Calculated properties

adlayer of iPr-amd on Al/Cu-terminated θ-CuAl2(101), 1.88 nm² cell, iPr-amd: N,N'-diisopropylacetamidinate by rev-vdW-DF2 => work function (0.5 per nm²) 3.85 eV, mean Bader charge per adsorbate (0.5 per nm²) -0.95 e, work function (1.1 per nm²) 3.39 eV, mean Bader charge per adsorbate (1.1 per nm²) -0.98 e, work function (1.6 per nm²) 2.98 eV, mean Bader charge per adsorbate (1.6 per nm²) -1.00 e
aqueous [Sr(C2H4NO2)(OH)(H2O)6], dodecahedral, singlet, ligand bound by 1 carboxyl O; ligand, in any protonation state: glycinate by B3LYP-D4/C-PCM with 12 explicit outer waters => mean bond length from Sr to the ligand's carboxyl O 2.586 Å, mean bond length from Sr to hydroxide 2.571 Å, mean bond length from Sr to water 2.716 Å, number of hydrogen bonds donated to the outer waters 10, number of hydrogen bonds accepted from the outer waters 10
HF-assisted peracetic acid oxidation of the Si–H bond in Si(SiH3)2(OH)-H in water (Si cluster model), 3 further explicit waters, etchant at 1 mol/L, its parts already together, an alternative to the lowest path found, one-step oxidation by ωB97M-V/SMD//B3LYP-D4 (remark: this method missed its lab check; probably too high, as this functional overestimates saddles with a long O-O bond) => Gibbs energy barrier at 25 °C (largest rise from the reactants or any minimum reached first) 134.5 kJ/mol
HfZrO4 (Pc, #7), W incorporated on the Hf sublattice complexed with Al incorporated on the Hf sublattice (WHf–AlHf), polar orthorhombic phase, Hf and Zr in alternate (001) planes, charge -1, spin 1, about C1 symmetry, nucleus: O with 1 W at 2.06 Å, 1 Hf at 2.13 Å and 1 Zr at 2.14 Å, 2.06 Å from the atom with the most spin by PBEsol on HSE06 geometries => isotropic ¹⁷O hyperfine coupling a 3.12 MHz, axial ¹⁷O hyperfine coupling b (A∥ = a + 2b) 2.14 MHz, quadrupole coupling eQVzz/h of ¹⁷O 2.38 MHz, net spin on the atom (in its Voronoi cell) 0.084 electrons
NH3 adsorbed on CH2CHCH2-precovered Ir(111) with 1.9 CH2CHCH2 per nm², 1.03 nm² cell by rev-vdW-DF2 => shortest bond from adsorbate N to surface Ir 2.16 Å, N-H bond length within the adsorbate 1.02 Å
NO on GaN(0001) where each top Ga atom carries either NH2 (three in four) or NH3 (one in four), coverage 0.95 per nm², intact by r2SCAN+rVV10 (remark: not checked against measurements; the slab has an unscreened polarization field) => adsorption energy (negative if bound) -0.22 eV
TaF5(ads) → TaF4(ads) + F(ads) on Al3Ta(110) (Al termination, Al precoverage 17.2 nm⁻²), 1.4 nm² cell by RPBE//rev-vdW-DF2 => energy of the transition state relative to the gas-phase reactant 0.56 eV, energy of the transition state less that on the clean surface, both relative to the gas 1.37 eV
amorphous Ga2O3, O atom (bonded to 3 Ga; 3.96 Å from the defect) at interstitial H (charge -1; as a hydroxyl; nearest metals Ga at 2.4 Å, Ga at 2.4 Å, Ga at 2.5 Å, Ga at 3.0 Å and Ga at 3.2 Å) by r²SCAN (remark: such values missed their lab check; a learned potential made the glass; metals trap two of the electrons) => quadrupole coupling C_Q of ¹⁷O 5.44 MHz, field-gradient asymmetry η 0.28
OsAl (Pm-3m), Be migration by the vacancy mechanism, on Al's site, paired with a vacancy of Al by RPBE on r2SCAN geometries (remark: not checked against measurements; in the lowest pair an atom of Os has filled the Al vacancy and left its own site empty) => solute-vacancy binding energy (positive if they attract) 0.04 eV
a-InGaO (In:Ga = 2:1), O atom (bonded to 2 In and 2 Ga at 1.82 to 2.53 Å), defect-free, quenched sample 6 by r²SCAN (remark: such values missed their lab check; a learned potential made the glass) => quadrupole coupling C_Q of ¹⁷O -3.09 MHz, field-gradient asymmetry η 0.40
second transition state in the aqueous cleavage of the Si-C bond of SiF3-CF3 (a cluster model of a low-k film, as made or after a plasma) by HF2⁻, 3 further explicit waters, etchant at 1 mol/L, associative path; at this point: Si-F forms and 2 H transfers by ωB97M-V/SMD//B3LYP-D4 => Si-C Wiberg bond order (bond to the leaving group) 0.63, intrinsic atomic orbital charge on the central Si 1.93 e, intrinsic atomic orbital charge on the leaving C 0.54 e, Si-F Wiberg bond order (forming bond) 0.05
vacant As site near the interface of Al2O3 with As-terminated In0.5Ga0.5As(001), 9.7 Å into the In0.5Ga0.5As from interface 1, the upper As-terminated (001) face of In0.5Ga0.5As against Al2O3, at a site bonded to 2 Ga + 2 In by HSE06 (remark: one site in one model; one charge is only metastable; this method missed its lab check; includes rebonding) => mass-weighted displacement ΔQ between the charge states (+3/+1) 18.1 amu^½ Å